{"formula": "Al₃BNP₃ (010) surface", "sg": "Cm", "case": "t_film = 7.0 Å", "xc": "PET-OMAD-S+D3(BJ) (machine-learned potential)", "surface energy [J/m2]": 1.01}
{"formula": "Rb₂VCl₃F (100) surface", "sg": "Immm", "case": "t_film = 4.2 Å", "xc": "AM05", "remark": "not the ground state; doubtful: it includes the strain energy of another functional's geometry", "surface energy [J/m2]": 0.29}
{"formula": "Ba₄SSe₃ (11-20) surface", "sg": "R-3m", "case": "t_film = 11.5 Å", "xc": "HSE06", "surface energy [J/m2]": 0.65}
{"formula": "Cs2AgNbS4", "sg": "Fddd", "case": "(010) surface, 14.1 Å film", "xc": "r2SCAN+D3(BJ)+SOC", "remark": "doubtful: it includes the strain energy of another functional's geometry", "surface energy [J/m2]": 0.28}
{"formula": "Mg₂Ga (10-10) surface", "sg": "P-62m", "case": "t_film = 6.7 Å", "xc": "PBEsol", "surface energy [J/m2]": 0.82}
{"formula": "Ti₂Nb₂CN₃ (110) surface", "sg": "P4mm", "case": "t_film = 4.3 Å", "xc": "N12", "remark": "doubtful: it includes the strain energy of another functional's geometry", "surface energy [J/m2]": 1.46}
{"formula": "AgNbSe3", "sg": "Cmcm", "case": "(100) surface, 5.2 Å film", "xc": "HSE06", "remark": "doubtful: it includes the strain energy of another functional's geometry", "surface energy [J/m2]": 0.91}
{"formula": "TaNbC2", "sg": "P4/nmm", "case": "(100) surface, 4.7 Å film", "xc": "HSE06", "remark": "doubtful: it includes the strain energy of another functional's geometry", "surface energy [J/m2]": 3.63}
{"formula": "ZrTiAs2", "sg": "R3m", "case": "(11-20) surface, 5.5 Å film", "xc": "MS-B86bl", "remark": "doubtful: it includes the strain energy of another functional's geometry", "surface energy [J/m2]": 1.33}
{"formula": "GaSb (0001) surface", "sg": "R-3m", "case": "t_film = 14.2 Å", "xc": "LDA", "remark": "doubtful: it includes the strain energy of another functional's geometry", "surface energy [J/m2]": 0.76}
{"formula": "ScHf4Rh5", "sg": "P4/mmm", "case": "(110) surface, 6.9 Å film", "xc": "HSE06", "remark": "doubtful: it includes the strain energy of another functional's geometry", "surface energy [J/m2]": 1.53}
{"formula": "TaNb₂As (110) surface", "sg": "I-4", "case": "t_film = 14.5 Å", "xc": "BEEF-vdW", "remark": "doubtful: it includes the strain energy of another functional's geometry", "surface energy [J/m2]": 1.85}
{"formula": "Zr₂BiO₂ (101) surface", "sg": "I4/mmm", "case": "t_film = 10.6 Å", "xc": "LDA", "remark": "doubtful: it includes the strain energy of another functional's geometry", "surface energy [J/m2]": 1.43}
{"formula": "MgVN2", "sg": "R-3m", "case": "(11-20) surface, 4.3 Å film", "xc": "SCAN+rVV10", "remark": "doubtful: it includes the strain energy of another functional's geometry", "surface energy [J/m2]": 2.64}
{"formula": "BaMgAgGa (11-20) surface", "sg": "R3m", "case": "t_film = 9.4 Å", "xc": "PBEsol", "surface energy [J/m2]": 0.68}
{"formula": "IrPtNi2Al4", "sg": "I4mm", "case": "(100) surface, 10.1 Å film", "xc": "HSE06", "remark": "doubtful: it includes the strain energy of another functional's geometry", "surface energy [J/m2]": 1.64}
{"formula": "Ca₃Mg₂Al (110) surface", "sg": "P4/mmm", "case": "t_film = 5.4 Å", "xc": "r2SCAN", "surface energy [J/m2]": 0.67}
{"formula": "ThCr2Si2-type RbCo₂Se₂ (101) surface", "case": "t_film = 11.0 Å", "xc": "HSE03", "remark": "doubtful: it includes the strain energy of another functional's geometry", "surface energy [J/m2]": 0.27}
{"formula": "Ag2GaBO4", "sg": "I-4", "case": "(100) surface, 7.3 Å film", "xc": "HSE06", "surface energy [J/m2]": 1.12}
{"formula": "MgZnTe₂ (001) surface", "sg": "Pnma", "case": "t_film = 11.5 Å", "xc": "r2SCAN", "surface energy [J/m2]": 0.33}
{"formula": "Ti5Ru4Rh", "sg": "P4/mmm", "case": "(110) surface, 8.6 Å film", "xc": "HSE06", "remark": "doubtful: it includes the strain energy of another functional's geometry", "surface energy [J/m2]": 2.68}
{"formula": "orthorhombic IrSi (110) surface", "case": "t_film = 7.0 Å", "xc": "LDA", "remark": "doubtful: it includes the strain energy of another functional's geometry", "surface energy [J/m2]": 2.59}
{"formula": "AuSbTe (110) surface", "sg": "C2/c", "case": "t_film = 12.6 Å", "xc": "r2SCAN+rVV10+SOC", "remark": "doubtful: it includes the strain energy of another functional's geometry", "surface energy [J/m2]": 0.38}
{"formula": "Cd₂HgS₂Te (100) surface", "sg": "I-4m2", "case": "t_film = 4.3 Å", "xc": "r2SCAN", "surface energy [J/m2]": 0.25}